[r2SCAN+D4] Bi3Pb in R-3m: formation enthalpy = 0.03 eV atom⁻¹
[Boltzmann equation in r2SCAN, with Ga's mass set to 27] calcite-type GaBO3 in R-3c, temperature: 300, mass of: Ga, mass: 27.0: κ_l,avg (300 K, BTE, r2SCAN, mass of one element modified) = 28.05 W/m·K, phonon thermal conductivity κ_ph in the highest-κ direction at 300 K, from the Boltzmann equation with r2SCAN and a modified mass for one element = 28.47 W/m·K, lowest directional κ_L at 300 K (r2SCAN, phonon BTE, mass of one element altered) = 27.84 W/m·K, lattice thermal conductivity anisotropy κ_max/κ_min at 300 K with one element's mass changed (BTE, r2SCAN) = 1.02, mean phonon thermal conductivity of the isotopically pure crystal at 300 K from the Boltzmann transport equation in r2SCAN, with the mass of one element altered = 28.56 W/m·K, mean phonon Γ/ω at 300 K (r2SCAN BTE, atomic mass of one species altered) = 0.78 %
[r2SCAN] Nb2MoTcB6 in Amm2: net magnetization = 0.00 μB/atom
[r2SCAN] Bi2Ga3In2O11Sn in P3m1: spectral width of the transparent region above the lowest plasmon frequency = 0.12 eV, spectral width of the hyperbolic region = 0.33 eV, C* value in CIELAB colour space = 9, perceptual lightness L* = 47, a* = -8, b* color value (+ yellow, − blue) = 4
[Boltzmann equation in r2SCAN] As5CaCo4GeNaTi2W2 in Pm: wave-like tunneling fraction of the lattice thermal conductivity at 300 K from the Boltzmann transport equation with r2SCAN = 2.57 %, κ_L,max/κ_L,min (r2SCAN, 300 K) = 4.7, lowest directional κ_L at 300 K (r2SCAN) = 2.32 W/m·K, mean relative phonon linewidth at 300 K (r2SCAN) = 0.7 %, average lattice thermal conductivity at 300 K from the Boltzmann transport equation with r2SCAN = 7.82 W/m·K
[r2SCAN] ScSeTe in P-1: modulus of rigidity (G) = 25 GPa, E = 64 GPa
[phonons alone in r2SCAN, at 300 K] AlB12Mg2Ti3 in P6/mmm, spin-orbit: if heavy: intrinsic (phonon-limited) resistivity ρ at 300 K = 8.59 uOhm cm, electronic mean free path ℓ at T = 300 K from r²SCAN, with any spin–orbit coupling correction included = 32.2 nm
[r2SCAN] Nb9O40Sc10Ta in P2: bulk modulus K = 181 GPa
[HSE06 with independent particles, at long wavelengths] Al3MnSb3Se in Pmm2, wavelength: 248: zero-frequency refractive index n(0) from HSE06 bands in the IPA = 2.89, long-wavelength birefringence in the independent-particle approximation with HSE06 bands = 0.017
[r2SCAN+rVV10] AsCd2InS2 in Cmc2_1, (150) face: surface formation energy = 0.56 J m⁻²
[r2SCAN] AgAuCsTaTe4 in Ama2: crystal density = 6.40 g/cm^3, energy above the lowest-energy combination of other phases = -2 meV atom⁻¹, E_coh = 3.56 eV atom⁻¹
[r2SCAN with the gap of HSE06, with independent particles] In5Lu5Se2Te8 in R-3m, gap: HSE06, wavelength: 365, period: 100, width: 30, height: 120: index of refraction of the film at 365 nm = 4.06, imaginary part of the film's refractive index at 365 nm = 2.49
[Boltzmann equation in PET-MAD, on a structure that the potential relaxed and DFT didn't] La3N6O6P3Sc2 in Ia-3, temperature: 300: proportion of lattice thermal conductivity due to interband phonon tunnelling at 300 K (Boltzmann transport, machine-learned interatomic potential) = 12.30 %, four-phonon scattering rate normalized to the total rate for heat-carrying phonons at 300 K (BTE with MLP force constants) = 2.1 %, cutoff MFP giving half of the total lattice thermal conductivity at 300 K by the BTE with a machine-learned force field = 87.9 nm, phonon thermal conductivity along a at 300 K from the BTE with MLIP force constants = 4.98 W/m·K, lattice thermal conductivity κ_b at 300 K from BTE calculations with an ML potential = 4.98 W/m·K, lattice thermal conductivity along the c axis at 300 K (BTE, MLIP) = 4.98 W/m·K
[Meep, on r2SCAN+rVV10 with the gap of G₀W₀@r2SCAN] antimony sesquioxide in Pccn, gap: G0W0, wavelength: 193, period: 100, width: 30, height: 150: ER of the wire-grid polarizer (WGP) at 193 nm = 36.6 dB, 193 nm transmittance as a wire-grid polarizer = 22 %
[r2SCAN] B16La3W4Y in Pm: net magnetization = 0.00 μB/atom
[r2SCAN+rVV10] CuK3Mg2O8Si2 in Pca2_1: bulk modulus K = 64 GPa